{"formula": "HF-aided reaction of SiF3-NHSiH3 (SiN cluster model) with liquid water to break the Si-N bond", "case": "associative pathway, 3 additional explicit waters, etchant concentration 1 mol/L", "xc": "ωB97M-V/SMD//B3LYP-D4", "remark": "this method missed its lab check; another path, with a much lower barrier, may be taken instead; rough, as its top isn't a saddle; ωB97M-V's Si-N barriers are far below those from measured etch rates", "ΔG‡(25 °C, largest rise from reactants or any earlier minimum) [kJ/mol]": 30.3, "log10 of the per-bond transition state theory rate in s⁻¹ at 25 °C in 1 M etchant": 7.5}
{"formula": "aqueous etching reaction in which HF acts with H3PO4 to split the Si–N bond of Si(NHSiH3)2(OH)-NHSiH3 (a model cluster for Si3N4)", "case": "associative route in 1 M pre-associated etchant with 3 extra explicit solvent waters", "xc": "ωB97M-V/SMD//B3LYP-D4", "remark": "this method missed its lab check; another path, with a much lower barrier, may be taken instead; ωB97M-V's Si-N barriers are far below those from measured etch rates", "Δ‡G at 25 °C (greatest increase from the reactants or any preceding local minimum, counting those off the path) [kJ/mol]": 80.9, "lg(k/s⁻¹) per bond from Eyring theory at 25 °C and c(preassociated etchant) = 1 mol/L": -1.4}